First-principles data

## formation of SiHF(GeH3)2 and H2 from HF and SiH2(GeH3)2 in aqueous solution, in pure water, 1 M undissociated molecules, continuum solvation only
DLPNO-CCSD(T)/CBS//B3LYP-D4 plus ωB97M-V/SMD solvation results
remark: checked against only a few measurements; the continuum hydrates HF too weakly
Gibbs free energy of reaction at 25 °C: -74.5 kJ mol⁻¹